We ran DFT (r2SCAN) on Ta$_{2}$NiB$_{2}$ [P4/mbm] and found that its interband contribution to ε$_{2}$ at 0.5 eV is 56, its interband contribution to ε$_{2}$ at 0.75 eV is 39, its interband contribution to ε$_{2}$ at 1 eV is 25, its interband contribution to ε$_{2}$ at 1.25 eV is 19, its interband contribution to ε$_{2}$ at 1.5 eV is 19 and its interband contribution to ε$_{2}$ at 2 eV is 18. We ran DFT (r2SCAN) on Y$_{3}$Ni$_{2}$ [Cmmm] and found that its interband contribution to ε$_{2}$ at 0.5 eV is 54, its interband contribution to ε$_{2}$ at 0.75 eV is 39, its interband contribution to ε$_{2}$ at 1 eV is 30, its interband contribution to ε$_{2}$ at 1.25 eV is 26, its interband contribution to ε$_{2}$ at 1.5 eV is 23 and its interband contribution to ε$_{2}$ at 2 eV is 18. When Y3Mg2C [Cmmm] is calculated with DFT (r2SCAN), the interband contribution to ε$_{2}$ at 3 eV is 9.5 and the interband contribution to ε$_{2}$ at 5 eV is 4.2. When Ca$_{2}$MgZn$_{3}$ [R$\bar{3}$m] is calculated with DFT (r2SCAN), the interband contribution to ε$_{2}$ at 3 eV is 3.5 and the interband contribution to ε$_{2}$ at 5 eV is 4.4.